Computed values

Q: What does DFT (r2SCAN) give for wurtzite-structure GaN containing 4.17 at.% lithium and 8.33 at.% titanium relative to total cations (fully relaxed, single Ga42Ti4Li2N48 SQS, single domain) (remark: not checked against measurements)?
A: The e33 is 0.76 C/m2, the e31 is -0.36 C/m2, the e15 is -0.23 C/m2 and the effective piezoelectric stress coefficient e31,f of a clamped film is -0.57 C/m2.

Task: estimate the DFT (LDA) result for wurtzite-structure AlN containing 8.33 at.% strontium and 8.33 at.% germanium relative to total cations (fully relaxed, single Al40Sr4Ge4N48 SQS, single domain) (remark: not checked against measurements).
Answer: e33 1.46 C/m2, e31 -0.49 C/m2, e15 -0.45 C/m2 and effective piezoelectric stress coefficient e31,f of a clamped film -0.99 C/m2

Task: estimate the DFT (PBEsol) result for polar orthorhombic (Pca21) ZrO2 with La on 12.5% of the cation sites and compensating vacancies on 3.12% of the O sites ((111) layer strained biaxially by 0%, random alloy modelled by a single Zr28La4O62 SQS, no domain walls, long axis as 1 and polarization direction as 3, fluorite taken as the nonpolar reference) (remark: not checked against measurements; the polar phase is strongly distorted).
Answer: e33 -0.25 C/m2, e31 -0.01 C/m2, e32 -0.57 C/m2, e15 0.17 C/m2 and e24 0.83 C/m2

Q: What does r2SCAN+rVV10 give for wurtzite-structure Al0.75Sc0.25N with 6.25% cation-site occupancy by silicon and 2.08% charge-compensating metal-site vacancies (fully relaxed, single Al32Sc12Si3N48 SQS, single domain) (remark: not checked against measurements)?
A: The e33 is 2.23 C/m2, the e31 is -0.59 C/m2, the e15 is -0.28 C/m2 and the effective piezoelectric stress coefficient e31,f of a clamped film is -1.69 C/m2.

Q: What does DFT (LDA) give for polar orthorhombic (Pca21) ZrO2 with Sc on 6.25% of the cation sites and compensating vacancies on 1.56% of the O sites ((111) layer strained biaxially by 0%, random alloy modelled by a single Zr30Sc2O63 SQS, no domain walls, long axis as 1 and polarization direction as 3, fluorite taken as the nonpolar reference) (remark: not checked against measurements)?
A: The e33 is -1.49 C/m2, the e31 is -0.86 C/m2, the e32 is -1.57 C/m2, the e15 is -0.12 C/m2 and the e24 is 0.79 C/m2.

Q: What does DFT (LDA) give for polar orthorhombic (Pca21) ZrO2 with Nd on 6.25% of the cation sites and compensating vacancies on 1.56% of the O sites (stress-free, one quasi-random Zr30Nd2O63 cell, single domain, axis 1 the long one and 3 along the polarization as counted from fluorite) (remark: not checked against measurements)?
A: The e33 is -1.87 C/m2, the e31 is -0.98 C/m2, the e32 is -1.73 C/m2, the e15 is -0.14 C/m2 and the e24 is 0.76 C/m2.

Task: estimate the DFT (r2SCAN) result for polar orthorhombic (Pca21) Hf0.5Zr0.5O2 with Si on 6.25% of the cation sites ((111) layer strained biaxially by -2%, random alloy modelled by a single Hf15Zr15Si2O64 SQS, no domain walls, long axis as 1 and polarization direction as 3, fluorite taken as the nonpolar reference) (remark: not checked against measurements).
Answer: e33 -2.22 C/m2, e31 -2.33 C/m2, e32 -2.15 C/m2, e15 -0.45 C/m2 and e24 0.87 C/m2

Task: estimate the hybrid DFT (HSE06) result for polar orthorhombic (Pca21) HfO2 with Nd on 12.5% of the cation sites and compensating vacancies on 3.12% of the O sites (mechanically free, single Hf28Nd4O62 SQS, monodomain, long axis as 1, polarization as 3, sign of P taken from the fluorite reference) (remark: not checked against measurements; the polar phase is strongly distorted).
Answer: e33 -0.43 C/m2, e31 -0.57 C/m2, e32 -0.64 C/m2, e15 0.11 C/m2 and e24 0.61 C/m2